DFT results

According to r2SCANh, Ca15Sc(BO3)(SeO3)15 in P1 has a calculated bandgap energy of 5.37 eV. At the learned potential, on a structure that it relaxed and DFT didn't level, a (11-216)-oriented surface of SrO (strontium oxide) in P63/mmc shows a C adsorption energy from a machine-learned potential (geometry optimized with that potential, not DFT) of 4.44 eV. At the r2SCAN+rVV10 level, Cs2HfSb2 in Ibam shows a magnetic moment per atom of 0.00 μB per atom. According to DFT (r2SCAN), Na3CuNb2Sb2O12 in P-1 has a bulk modulus B_0 of 76 GPa.